Calculated properties

Calculations on Li dissolved in dipalladium silicide (P-62m) (rich limits set by the pure elements or spontaneous vacancies, ignoring other compounds) with PBEsol on r2SCAN geometries (remark: the same calculation in r2SCAN missed its lab check; this route is in doubt) yield a Q (V_Pd mechanism, equilibrium, Pd-rich, from the most stable site) of 4.35 eV and an activation energy for Pd-vacancy-mediated diffusion at equilibrium under Si-rich conditions, referenced to the most stable site of 1.99 eV.